Computed values

dissociation of adsorbed N₂O into adsorbed NO and N on CH₂CHCHCH₂-precovered Ru(0001) (2.0 CH₂CHCHCH₂ per nm²), supercell area of 1.02 nm² by rev-vdW-DF2 (remark: this method missed its lab check on clean surfaces' barriers; the clean surface's value is doubtful) → TS energy shift, covered minus clean surface, gas-referenced -0.17 eV
H₂* dissociation to 2 H* on (CH₃)₃CN/Mo(321) at a coverage of 3.0 (CH₃)₃CN/nm², supercell area of 1.67 nm² by optB88-vdW//rev-vdW-DF2 (remark: the same calculation in rev-vdW-DF2 missed its lab check on clean surfaces' barriers; the layer has a lower arrangement that the search missed; the layer rearranges into a higher form than its reference, and a lower one may exist; the search may have missed a lower arrangement of the layer; the clean surface's cell may differ in width) → TS energy shift, covered minus clean surface, gas-referenced 0.22 eV
the reaction Rh(PF3)* → Rh* + PF3* on Rh(111) precovered with 6.0 P per nm², 1.01 nm² cell by r²SCAN+rVV10//rev-vdW-DF2 (remark: the same calculation in rev-vdW-DF2 missed its lab check on clean surfaces' barriers; the barrier may be too high, as the path starts above the reactants' lowest state; the slab's lower magnetic state isn't used; the clean surface's value is doubtful) → TS energy shift, covered minus clean surface, gas-referenced -0.60 eV
the reaction SiH4* → SiH3* + H* on Si-terminated TaSi2(10-12) precovered with 9.2 Cl per nm², 1.53 nm² cell by rev-vdW-DF2 (remark: this method missed its lab check on clean surfaces' barriers; the layer has a lower arrangement that the search missed; the surface itself rearranges; the layer rearranges into a higher form than its reference, and a lower one may exist; may include a further rebuilding of the surface; the layer is metastable; it binds differently on the clean surface) → TS energy shift, covered minus clean surface, gas-referenced 1.52 eV
the reaction TiCl4* → TiCl3* + Cl* on Al-terminated γ-TiAl(110) precovered with 8.8 Cl per nm², 1.37 nm² cell by optB88-vdW//rev-vdW-DF2 (remark: the same calculation in rev-vdW-DF2 missed its lab check on clean surfaces' barriers; the layer has a lower arrangement that the search missed; the surface itself rearranges; the layer rearranges into a higher form than its reference, and a lower one may exist; the search may have missed a lower arrangement of the layer; may include a further rebuilding of the surface; the layer is metastable; only an estimate, as no saddle converged; it binds differently on the clean surface) → TS energy shift, covered minus clean surface, gas-referenced 4.13 eV
Ir(cyclo[C(CH₂)CHCHCHCH])* ⟶ Ir* + cyclo[C(CH₂)CHCHCHCH]* over iridium(211) with a preadsorbed O density of 3.7 nm⁻², supercell area of 1.09 nm² by optB88-vdW//rev-vdW-DF2 (remark: the same calculation in rev-vdW-DF2 missed its lab check on clean surfaces' barriers; the barrier may be far too high, as the path may not begin at the reactant's lowest pose; the layer rearranges into a higher form than its reference, and a lower one may exist; the clean surface was searched harder than the layer; DFT didn't follow the whole path; it binds differently on the clean surface) → TS energy shift, covered minus clean surface, gas-referenced 1.64 eV